Calculated properties

Crystal, System, Functional, Remark, Result
amorphous SiO2 with an areal fluorine density of 4.1 atoms/nm², "etch step (*O)SiF3 + HF(g) → *OH + SiF4(g) (HF breaking the last Si-O back bond; once the site has reacted with 2 HF), scission of the 1.60 Å bond at the Si with starting bonds Si-F 1.56, 1.57, 1.57 Å and Si-O 1.60 Å, in-plane cell area 1.45 nm²", rev-vdW-DF2//r²SCAN+rVV10, "not checked against measurements; one patch of a glass that a learned potential made; one site of one small amorphous model; the surface is metastable, as it has a lower form", "adsorption energy before reaction (negative if bound) -0.37 eV; reaction energy (from the separated reactants to the separated products) -0.10 eV; reaction energy (from the separated reactants to the adsorbed products, before desorption) -0.32 eV; desorption energy of the gaseous product 0.22 eV"
"Si(100)-(2×1), with one NH2 and one H on each dimer, and every NH2 on the same side of the row", "etch step (*Si)2(*SiH)Si(NH2) + HCl(g) → (*Si)2(*SiH)SiCl + NH3(g) (HCl replacing NH2), 1.18 nm² cell", HSE06-D3(BJ)//r²SCAN+rVV10, not checked against measurements; a proton is already shared or passed in the adsorbed state, adsorption energy before reaction (negative if bound) -0.90 eV